formula, symmetry, system, theory, average displacement of first-nearest-neighbor atoms away from the defect site [Å], greatest distance moved by any host atom [Å]
monoclinic HfO2, P21/c, "neutral O vacancy (3-fold site), 24-atom cell", PBEsol, -0.016, 0.070
SnPbSSe, R3m, "neutral Sn-on-Pb antisite (Sn_Pb), supercell of 28 atoms", PBEsol, -0.051, 0.065
MoReS2Te2, Imm2, "neutral Te vacancy (V_Te) (next to 2 Mo and 1 Re), supercell of 24 atoms", r2SCAN, 0.073, 0.118
LuThAl6, P-6m2, "neutral Al vacancy (V_Al) (12-fold site), supercell of 24 atoms", r2SCAN, -0.004, 0.045
HfZr3O8, I-42m, "neutral Zr vacancy (site 1 of 2), 24-atom cell", PBE, 0.201, 0.254
skutterudite EuOs4Sb12, -, "neutral Os vacancy (V_Os), supercell of 34 atoms", PBE, -0.017, 0.042
LiMgH3, R3c, "neutral Li-on-Mg antisite, 70-atom cell", PBE, 0.013, 0.121
Co2NiSi6, C2/m, "neutral Ni vacancy (V_Ni), supercell of 36 atoms", PBE, -0.083, 0.090